Simulation summary

With r²SCAN, we obtain for Al on Ti's site in amorphous Ti35Al15N50 (mean over sites) (remark: not checked against measurements; a learned potential made the glass; some hops end in hardly any well; sites were chosen for an easy hop of the host's atom) an activation barrier for a jump into an adjacent vacant Ti site of 0.46 eV and a difference in vacancy-mediated diffusion activation energy from Ti self-diffusion, taken as barrier difference less vacancy binding energy of -0.25 eV.
Calculations on As on Si's site next to a vacancy of Si in 4H-SiC [P63mc] (4H polytype, charge -2, spin 1/2, on the quasi-cubic site of Si and the quasi-cubic site of Si, about C1 symmetry, nucleus: Si with 4 C at 1.83 to 1.91 Å, 1.83 Å from the atom with the most spin) with PBEsol on HSE06 geometries (remark: the isotropic part lacks core polarization) yield a ²⁹Si isotropic hf coupling (A_xx + A_yy + A_zz)/3 of 21.0 MHz and a ²⁹Si anisotropic hyperfine parameter b (with A∥ = a + 2b) of 0.31 MHz.